Computed values

[r2SCAN meta-GGA] orthorhombic LaPt2Ga (Pnma): field gradient Vzz (La) = -3.22 ×10²¹ V/m², field gradient's asymmetry (La) = 0.52, quadrupole coupling size (La) = 16.0 MHz, highest NQR line (La) = 3.34 MHz, field gradient Vzz (Ga) = 4.67 ×10²¹ V/m², field gradient's asymmetry (Ga) = 0.90
[r2SCAN+rVV10] hexagonal Ba2EuI6 (P-62m): electrons per atom (filled shells, Ba 5p) = 6.0, band centre from the valence band top (filled shells, Ba 5p) = -14.77 eV, electrons per atom (filled shells, Eu 5d) = 1.3, electrons per atom (filled shells, Eu 4f) = 7.0, band centre from the valence band top (filled shells, Eu 4f) = -0.04 eV, electrons per atom (filled shells, I 5p) = 5.6
[r2SCAN meta-GGA] tetragonal Sr2Ni3CuAs4 (P-4m2): colour CIELAB (L*) = 66, colour CIELAB (a*) = 17, colour CIELAB (b*) = 15, colour CIELAB (C*) = 23
[r2SCAN meta-GGA] rhombohedral SrIrGa2 (R-3m): electrons per atom (filled shells, Ir 5d) = 8.2, band centre from the Fermi level (filled shells, Ir 5d) = -2.67 eV, electrons per atom (filled shells, Ga 4s) = 1.2, band centre from the Fermi level (filled shells, Ga 4s) = -6.78 eV, electrons per atom (filled shells, Ga 4p) = 2.4, band centre from the Fermi level (filled shells, Ga 4p) = -3.19 eV